Ti2IrSi2 (C2/m), (010) surface, 7.7 Å film by DFT (PBEsol) -> surface energy per unit area 2.50 J m-2
Hf3Ni2Ta (110) surface (Fmm2, orthorhombic), d_slab = 4.4 Å by hybrid DFT (HSE06) (remark: doubtful: it includes the strain energy of another functional's geometry) -> surface energy per unit area 2.10 J m-2
TiRh5Zn2 (I4/mmm), (100) surface, 3.9 Å film by HSE12 (remark: doubtful: it includes the strain energy of another functional's geometry) -> surface energy per unit area 2.27 J m-2
CuNiRu2 (110) surface (P4/mmm, tetragonal), d_slab = 5.4 Å by hybrid DFT (HSE06) (remark: doubtful: it includes the strain energy of another functional's geometry) -> surface energy per unit area 2.63 J m-2
ordered Ta0.8Nb0.2W (101) surface (P4/mmm, tetragonal), d_slab = 9.4 Å by DFT (r2SCAN) -> surface energy per unit area 3.61 J m-2
MgHg2Te3 (Cmc21), (100) surface, 6.9 Å film by MACE-MPA-0 (machine-learned potential) -> surface energy per unit area 0.07 J m-2
ScHf2Zr4 (R-3m), (0001) surface, 17.9 Å film by PET-OMAD-S (machine-learned potential) -> surface energy per unit area 1.55 J m-2
Mn5Si (P-62m), (10-10) surface, 11.0 Å film by PET-OMat-S (machine-learned potential) -> surface energy per unit area 2.66 J m-2
Se2TeY2 (100) surface (Immm, orthorhombic), d_slab = 8.4 Å by hybrid DFT (HSE06) -> surface energy per unit area 0.78 J m-2
HfNb2Si2 (100) surface (P4/mbm, tetragonal), d_slab = 10.2 Å by HISS+SOC (remark: doubtful: it includes the strain energy of another functional's geometry) -> surface energy per unit area 3.03 J m-2
As3Ga3InP (11-20) surface (R3m, rhombohedral), d_slab = 10.1 Å by PET-MAD-S 1.6+D3(BJ) (machine-learned potential) -> surface energy per unit area 0.75 J m-2
ThCr2Si2-type As2BaRu2 (101) surface, d_slab = 3.9 Å by DFT (PBEsol) -> surface energy per unit area 1.40 J m-2
CaPZr (100) surface (P4/nmm, tetragonal), d_slab = 10.2 Å by DFT (PBEsol) -> surface energy per unit area 1.31 J m-2
Ti3Mo2Zn (P4/mmm), (101) surface, 6.0 Å film by hybrid DFT (HSE06) (remark: doubtful: it includes the strain energy of another functional's geometry) -> surface energy per unit area 2.38 J m-2
Br3FeTl (001) surface (Pnma, orthorhombic), d_slab = 22.6 Å by SevenNet-0 (machine-learned potential) -> surface energy per unit area 0.06 J m-2
Hf2CrRh (P4/mmm), (110) surface, 9.0 Å film by DFT (r2SCAN) -> surface energy per unit area 1.89 J m-2
AgBa4Mg3 (110) surface (P4/mmm, tetragonal), d_slab = 11.9 Å by MACE-MPA-0 (machine-learned potential) -> surface energy per unit area 0.34 J m-2
NbPtSi (001) surface (Pnma, orthorhombic), d_slab = 3.7 Å by HSE12 (remark: doubtful: it includes the strain energy of another functional's geometry) -> surface energy per unit area 2.28 J m-2
Sc2AlNbO7 (Cm), (010) surface, 4.4 Å film by DFT (PBEsol) -> surface energy per unit area 1.35 J m-2
LaO3Yb (100) surface (Pnma, orthorhombic), d_slab = 9.0 Å by DFT (r2SCAN) -> surface energy per unit area 1.16 J m-2
CoCrTi2 (110) surface (P4/mmm, tetragonal), d_slab = 10.4 Å by DFT (PBEsol) -> surface energy per unit area 2.53 J m-2
Ca2N3P (001) surface (Cmce, orthorhombic), d_slab = 5.6 Å by hybrid DFT (HSE06) -> surface energy per unit area 1.20 J m-2
MoV3 (110) surface (Cmcm, orthorhombic), d_slab = 14.6 Å by OFR2 (remark: doubtful: it includes the strain energy of another functional's geometry) -> surface energy per unit area 2.95 J m-2
Mg2SeTe (R-3m), (11-20) surface, 6.0 Å film by PBEsol+D4 -> surface energy per unit area 0.93 J m-2